First-principles data

elementary step *Zn(acac) → *Zn + *acac over Pt(111), acac: acetylacetonate by optB88-vdW//rev-vdW-DF2 (remark: this method puts whole depositions too far uphill) => reaction energy with each species adsorbed separately 0.89 eV
dissociation of Al(N(CH3)2)2* into Al(N(CH3)2)* and N(CH3)2* on Al-terminated Ni2Al3(10-11) by optB88-vdW//rev-vdW-DF2 (remark: this method puts whole depositions too far uphill) => reaction energy with each species adsorbed separately -0.11 eV
the reaction RuCl4* + AlH2* → AlH2Cl* + RuCl3* on Al/Ru-terminated RuAl(110) by optB88-vdW//rev-vdW-DF2 (remark: this method puts whole depositions too far uphill) => reaction energy with each species adsorbed separately -0.39 eV
HCOOH* decomposition to COOH* and H* on the (111) face of rhodium carrying 1.3 acetylacetonate groups per square nanometer, 1.57 nm² cell, acac: acetylacetonate by RPBE//rev-vdW-DF2 (remark: not checked against measurements) => reaction energy with each species adsorbed separately -0.64 eV
the reaction cyclo[C(CH3)(SiI)CHCHCHCH]* → cyclo[C(CH3)(Si)CHCHCHCH]* + I* on Si-terminated HfSi(210) (axes b < c < a) by r2SCAN+rVV10//rev-vdW-DF2 (remark: not checked against measurements) => reaction energy with each species adsorbed separately 0.20 eV
O-transfer step from adsorbed HCO to the Ir(100) surface, HCO* → CH* + O* by rev-vdW-DF2 (remark: not checked against measurements) => reaction energy with each species adsorbed separately -0.26 eV
Hf(NH3)F4(ads) → HfF4(ads) + NH3(ads) on mixed-terminated (Hf/N) HfN(100) by r2SCAN+rVV10//rev-vdW-DF2 (remark: this method puts whole depositions too far uphill) => reaction energy with each species adsorbed separately 0.06 eV
Al(C2H5)Cl2(ads) → Al(C2H5)Cl(ads) + Cl(ads) on Al/Cu-terminated θ-CuAl2(101) by RPBE//rev-vdW-DF2 (remark: this method puts whole depositions too far uphill) => reaction energy with each species adsorbed separately -0.02 eV